Crystal  Symmetry  Case  Functional  Remark  Mean electron effective mass [m_e]
monoclinic ordered SnS$_{1.4}$Se$_{0.6}$  Cm  two-dimensional crystal, 1L nanosheet  optB88-vdW  doubtful  0.35
rhombohedral BiSbTe$_3$  R$\bar{3}$m  two-dimensional crystal, 1L nanosheet  PBE+D3(BJ)  -  0.10
3R-MoSe$_2$  -  two-dimensional crystal, 1L nanosheet  rVV10  doubtful  0.58
WMoSSe3  Pmn21  sheet, 4 layers  r2SCAN+D3(BJ)  -  0.45
HfZrGeTiO8  P2  -  DFT (PBEsol)  doubtful  1.25
orthorhombic HfSnS$_4$  Imma  -  r2SCAN meta-GGA  -  0.24
In4Br3Cl  Cm  -  r2SCAN meta-GGA  -  0.26
monoclinic SiGeAs$_2$O  P2$_1$  -  DFT (PBEsol)  -  0.31
SnC2Si9  P3  -  DFT (PBE)  -  0.29
cubic ordered SrZr$_{0.25}$Ti$_{0.75}$O$_3$  Im$\bar{3}$m  -  DFT (PBE)  -  0.61
monoclinic Li$_4$B$_2$O$_5$  C2/c  -  DFT (PBE)  -  0.75
BaPb3S4O12  Pm  -  optB88-vdW  doubtful  1.07